Calculated properties

## YAgIn5 (P4/mmm)
r²SCAN results
resistivity from phonons at 300 K (in the basal plane): 18.02 μΩ cm
resistivity from phonons at 300 K (along c): 26.91 μΩ cm
electron-phonon coupling constant λ: 0.593
electrons' mean free path at 300 K: 7.233 nm

## SnHgCu2Se2Te2 (Fmm2), +1% uniaxial deformation along [010]
optB88-vdW results
calculated band gap: 0.00 eV